DFT-r2SCAN run on CuAu-ordered GaAlAs2 (space group P-4m2), Pt on Al's site, an ordered alloy (remark: this charge state isn't settled) finished: d_min(Pt–As), q = +1 = 2.41 angstrom, platinum displacement from the lattice site in the +1 charge state = 0.17 angstrom, d_min(Pt–As), q = 0 = 2.42 angstrom, platinum displacement from the lattice site in the 0 charge state = 0.16 angstrom, d_min(Pt–As), q = -1 = 2.43 angstrom, platinum displacement from the lattice site in the -1 charge state = 0.15 angstrom